DFT results

When Sr3In6Sn5 (#59) is calculated with r2SCAN, the Bader partial charge averaged over Sr sites is 1.40 e, the Bader partial charge averaged over In sites is -0.18 e and the Bader partial charge averaged over Sn sites is -0.63 e. We ran r2SCAN on V3Si (I-42m) and found that its Bader partial charge averaged over V sites is 0.52 e and its Bader partial charge averaged over Si sites is -1.57 e. When TiRhGa (P-62m) is calculated with r2SCAN, the Bader partial charge averaged over Ti sites is 1.43 e, the Bader partial charge averaged over Rh sites is -1.38 e and the Bader partial charge averaged over Ga sites is -0.05 e. We ran r2SCAN+rVV10 on BaRuInP (#129) and found that its Bader partial charge averaged over Ba sites is 1.23 e, its Bader partial charge averaged over Ru sites is -0.15 e, its Bader partial charge averaged over In sites is -0.40 e and its Bader partial charge averaged over P sites is -0.68 e.